Crystal & Symmetry & System & Functional & Remark & Result \\
\hline
theta-Al2O3 & C2/m & interstitial Ar, in the lowest form on its migration path & HSE06 & not checked against measurements & relaxation volume (charge 0) 18.4 Å³ \\
4H-SiC & P63mc & P on Si's site next to S on C's site, in its lowest form at each charge & DD-r²SCAN & the pair may not be bound; not checked against measurements & relaxation volume (charge +2, Fermi level at the valence band top) 8.8 Å³; relaxation volume (charge +2, Fermi level at the conduction band bottom) 9.8 Å³; slope of the formation energy with tensile biaxial strain in the (001) plane (charge +2, Fermi level at the valence band top) -326 meV/%; slope of the formation energy with tensile strain under uniaxial stress along [100] (charge +2, Fermi level at the valence band top, minimum over orientations) -146 meV/%; slope of the formation energy with tensile strain under uniaxial stress along [100] (charge +2, Fermi level at the valence band top, maximum over orientations) -98 meV/% \\